First-principles data

Compound & Symmetry & Case & measured & Theory & Remark & Result \\
\hline
In3VO6 & R-3 & (21-34) surface & - & r2SCAN+U & - & specific surface energy 1.25 J/m^2 \\
orthorhombic SrPrCuSe3 (101) surface & Pnma, #62 & - & - & HSE06, as a correction to r2SCAN+rVV10 & 4f levels left out & ionization potential from the HSE06 hybrid functional 6.12 eV; EA (HSE06, most stable surface) 4.33 eV \\
orthorhombic Zr2AlSi (001) surface & Amm2, #38 & - & - & r²SCAN & - & r²SCAN adsorption energy of H -0.70 eV \\
cubic RhCuAl2 & Fm-3m, #225 & - & - & r²SCAN & - & mean atomic volume 13.2 Å^3/atom \\
cubic Co16Si15As & Fm-3m, #225 & - & - & r²SCAN & - & ΔE_f -0.27 eV/atom \\
orthorhombic Ti3C2N (010) surface & Immm, #71 & - & - & PBEsol & - & specific surface energy 1.68 J/m^2 \\
9M-barium iridium trioxide & - & - & BaIrO3 (5H, C2/m): density 9.08 g/cm³ (crystallographic density) & r²SCAN & - & density 8.94 g/cm3; energy above the convex hull of competing phases 11 meV atom⁻¹; cohesion energy 5.35 eV/atom; Fermi-level density of states 0.31 per eV per atom \\
thortveitite-type cadmium diarsenate & C2/m, #12 & carriers: holes & - & HSE06 with spin-orbit coupling where it matters, at 300 K & - & HSE06 density-of-states hole mass m_dh 2.58 mₑ \\
monoclinic Sc16Co24Ir7Ag & C2/m, #12 & - & - & r²SCAN & - & density 8.57 g/cm3; energy above the convex hull of competing phases 39 meV atom⁻¹; cohesion energy 5.25 eV/atom; Fermi-level density of states 0.53 per eV per atom \\
monoclinic DyMg4O(BO3)3 & Cm, #8 & - & - & r2SCAN+rVV10 & - & mean atomic volume 10.0 Å^3/atom \\
monoclinic Ca4Ti4O11 & Pm, #6 & - & - & r²SCAN & - & bulk elastic modulus 162 GPa \\
tetragonal PrEu2 (105) surface & I4/mmm, #139 & - & - & r²SCAN & - & vacuum work function 2.85 eV \\
galena (PbS) & Fm-3m & neutral Pb vacancy & - & r2SCAN+rVV10 & - & net magnetic moment of the vacancy supercell relative to the pristine supercell 0.00 Bohr magnetons \\
M'-fergusonite holmium orthotantalate & - & - & - & an optimally tuned hybrid (PBE-based) & 4f levels left out & offset of the lowest direct gap above the band gap, calculated with the optimally tuned hybrid 0.41 eV; tuned short-range exact-exchange mixing parameter 25.5 %; quadratic spread of the Wannier function used to tune the functional 1.11 Å² \\
orthorhombic Zn2SnSiN4 & Pmn2_1, #31 & - & - & r2SCAN+rVV10 & - & ΔE_f -0.57 eV/atom \\
ScGeO & P4/nmm & - & - & r²SCAN & - & net magnetization 0.00 μB per atom \\
monoclinic Nb2NiP (11-2) surface & P2_1/m, #11 & spin-restricted & - & r²SCAN & - & vacuum work function 4.33 eV \\
tetragonal MgSb2O4 & P4_2/mbc, #135 & - & - & HSE06 & - & calculated minimum direct band gap 3.42 eV \\
trigonal Bi4GeSe7 & P-3m1, #164 & Br_i defect & - & r2SCAN+rVV10, against HSE06's band edges & - & depth of the donor charge transition level from the CBM 0.10 eV; acceptor CTL w.r.t. VBM 0.76 eV; min(E_T − E_V, E_C − E_T) for the deepest defect level 0.10 eV \\
Li3CuAg4 & I4/mmm & (100) surface & - & r²SCAN & - & vacuum work function 3.71 eV \\
HgCd4Se4S & Imm2 & - & - & DD-r2SCANH with spin-orbit coupling & - & difference between the lowest direct and fundamental band gaps (E_dir − E_g) in DD-r2SCANH 0.00 eV \\
trigonal Ge3TeS2 & P3m1, #156 & - & - & r2SCAN, over all directions & - & CBM effective mass 0.22 mₑ \\
orthorhombic Ba2OI2 (010) surface & Ibam, #72 & - & - & HSE06, as a correction to r2SCAN & about 0.5 eV more on a face of like energy & electron affinity (EA) from the HSE06 hybrid functional 2.08 eV; HSE06 ionization potential of the most stable surface 6.29 eV \\
hexagonal LaPt5 & P6/mmm, #191 & neutral V_Pt defect & - & r2SCAN with the RPA's correction & - & RPA-corrected E_f(V_Pt) 1.25 eV \\
cubic Sr3CdO & Pm-3m, #221 & spin-restricted & - & r²SCAN & - & density 4.57 g/cm3; cohesion energy 3.15 eV/atom; Fermi-level density of states 0.858 per eV per atom \\
cubic perovskite lanthanum aluminum oxide & - & - & - & r²SCAN & - & hole polaron level above the VBM 1.17 eV; energy gain upon hole self-trapping 0.317 eV \\
tetragonal K2ZnSiTe4 & I-42m, #121 & - & - & the study of doping limits (r2SCAN+rVV10, against HSE06's band edges) & - & p-type Fermi-level pinning energy above the valence-band maximum 0.13 eV; n-type doping limit (E_CBM − E_F) 0.31 eV; minimum of the electron and hole doping limits 0.13 eV \\
monoclinic Pd4AuB (20-1) surface & C2/c, #15 & - & - & RPBE & on (20−1), S next to Pd, H to Au and Pd & RPBE energy of H2S fragments coadsorbed on neighboring sites -0.47 eV \\
YPtGa & Pnma & (201) surface & - & r²SCAN & - & specific surface energy 1.40 J/m^2 \\
rhombohedral VFeCo4Ga2 & R-3m, #166 & - & - & r²SCAN & - & minimum site-exchange energy of two unlike atoms 0.64 eV \\
trigonal BiIn3Te2 & P3m1, #156 & - & - & r2SCAN+rVV10 & - & ΔE_f -0.26 eV/atom \\
malayaite (CaSnSiO5) & - & - & - & r²SCAN & - & net magnetization 0.00 μB per atom \\